Computed values

When the silicon–magnesium complex (Si_Hf–Mg_Hf) in o-HfO2 (#29) (q = -3, S = 1/2, approximately C1 symmetry) is calculated with r²SCAN on HSE06 geometries (remark: the electron may be partly the host's own), the total hafnium spin population is 0.05 electrons, the total magnesium spin population is 0.00 electrons, the total oxygen spin population is 0.34 electrons and the total silicon spin population is 0.61 electrons.